Formula  System  Method  Remark  Result
aqueous-phase reaction between H2O and Si(SiH3)3(NHSiH3) forming SiH3(NH2) and Si(OH)(SiH3)3  1 M in pure H2O, no dissociation, no explicit solvent waters  PBE0-D3(BJ)/SMD//B3LYP-D4  checked against only a few measurements  Gibbs free energy change for the reaction at 25 °C -21.7 kJ mol⁻¹
aqueous reaction H4F2N2Si2 (SMILES F[Si]1(F)N[SiH2]N1) + H3PO4 → SiF2(NHSiH2NH2)(OP(O)(OH)2)  1 M in pure H2O, no dissociation, no explicit solvent waters  PBE0-D3(BJ)/SMD//B3LYP-D4  checked against only a few measurements  Gibbs free energy change for the reaction at 25 °C -115.4 kJ mol⁻¹
aqueous-phase reaction between CH3C(O)OOH and Si(OH)3(SiH2SiH3) forming CH3COOH and Si(OH)3(OSiH2SiH3)  1 M in pure H2O, no dissociation, no explicit solvent waters  ωB97M-V/SMD//B3LYP-D4  checked against only a few measurements  Gibbs free energy change for the reaction at 25 °C -537.2 kJ mol⁻¹; E_el(products) − E_el(reactants) -547.0 kJ mol⁻¹
aqueous reaction H15FSi10 (SMILES F[Si]12[SiH2][SiH]3[SiH2][SiH]([SiH2][SiH]([SiH2]3)[SiH2]1)[SiH2]2) + NH2OH → H18FNOSi10 (SMILES NO[Si]1(F)[SiH2][SiH]2[SiH2][SiH]([SiH3])[SiH2][SiH]([SiH2]2)[SiH2]1)  1 M in pure H2O, no dissociation, no explicit solvent waters  LC-ωPBE-D3(BJ)/SMD//B3LYP-D4  checked against only a few measurements  Gibbs free energy change for the reaction at 25 °C -41.3 kJ mol⁻¹
aqueous-phase reaction between HCl and Cd(OH)(SeH)(H2O)2 forming CdCl(OH)(H2O)2 and SeH2  1 M in pure H2O, no dissociation, no explicit solvent waters  PBE0-D3(BJ)/SMD//B3LYP-D4  checked against only a few measurements  Gibbs free energy change for the reaction at 25 °C -23.4 kJ mol⁻¹
the aqueous reaction Br2 + Cd(OH)(TeH)(H2O)2 → TeHBr + CdBr(OH)(H2O)2  undissociated molecules at 1 mol/L in pure water, no explicit solvent  r2SCAN-D4/SMD//B3LYP-D4  checked against only a few measurements  Gibbs free energy change for the reaction at 25 °C -150.7 kJ mol⁻¹
aqueous reaction C2H8O2Si2 (SMILES C[Si]1(C)O[SiH2]O1) + H3PO4 → Si(CH3)2(OSiH2OH)(OP(O)(OH)2)  1 M in pure H2O, no dissociation, no explicit solvent waters  DLPNO-CCSD(T)/CBS//B3LYP-D4 plus ωB97M-V/SMD solvation  checked against only a few measurements  Gibbs free energy change for the reaction at 25 °C -88.6 kJ mol⁻¹
formation of In(OH)2(NH2)(H2O) and InFCl2(H2O) from HF and In(OH)2(NHInCl2(H2O))(H2O) in aqueous solution  1 M in pure H2O, no dissociation, no explicit solvent waters  ωB97M-V/SMD//B3LYP-D4  checked against only a few measurements; the continuum hydrates HF too weakly  Gibbs free energy change for the reaction at 25 °C -25.8 kJ mol⁻¹; E_el(products) − E_el(reactants) -5.7 kJ mol⁻¹